{"formula": "BuPO3H2 adsorbed on amorphous SiO2 with 2.1 OSiMe3 and 2.1 OH per nm²", "case": "adsorbed as the whole molecule, 0.69 per square nanometre", "xc": "r²SCAN+rVV10", "remark": "one small patch, and a learned potential made the glass; the surface is metastable, as it has a lower form", "shortest H···O hydrogen-bond distance (surface O-H donor) [Å]": 1.56, "largest change in oxygen-hydrogen bond length on adsorption [Å]": 0.035, "largest change in phosphorus-oxygen bond length on adsorption [Å]": -0.028}